Calculated properties

| Compound | Case | Theory | Remark | Result |
|---|---|---|---|---|
| Ir(hfac)(CO)2 adsorbed on Ir(111) precovered with 5.6 CO per nm² | 1.61 nm² cell, hfac: hexafluoroacetylacetonate | rev-vdW-DF2 | - | longest C-C bond length in the adsorbate 1.55 Å; longest C-F bond length in the adsorbate 1.36 Å |
| Co(EtCp)2 adsorbed on Si-terminated CoSi2(111) precovered with 5.4 Cl per nm² | slab area 1.49 × 10⁻¹⁴ cm² per cell | rev-vdW-DF2 | includes a transfer of charge that depends on the cell, and is probably overstated | longest C-C bond length in the adsorbate 1.53 Å; longest Co-C bond length in the adsorbate 2.06 Å |
| Mo(acac)3 on the Al-covered Mo(110) surface (Al coverage 14.3 nm⁻²) | 1.75 nm² cell, acac: acetylacetonate | rev-vdW-DF2 | - | longest C-C bond length in the adsorbate 1.50 Å; longest Mo-O bond length in the adsorbate 2.05 Å; longest C-O bond length in the adsorbate 1.30 Å |